DFT results

| crystal | case | functional | remark | energy level above the valence band of germanium for a vertical change of charge state from -1 to 0 [eV] | E(q = 0, geometry of q = -1) − E(q = 0, relaxed geometry) [eV] | mass-weighted atomic displacement on charge capture or emission, ΔQ (0/-1) [amu^½ Å] |
|---|---|---|---|---|---|---|
| a Ge vacancy near the interface of Al2O3 on Ge(001) | 0.6 Å into the Ge from interface 1, the upper (001) face of Ge against Al2O3, at a site bonded to 2 Ge + 2 O | HSE06 | one site in one model; one charge is only metastable; includes a wider rearrangement of the stack; the carrier is trapped on other atoms nearby; its rebonding leaves an atom further out short of a bond; not converged with the cell's size; this method missed its lab check; includes rebonding | -0.12 | 0.11 | 2.9 |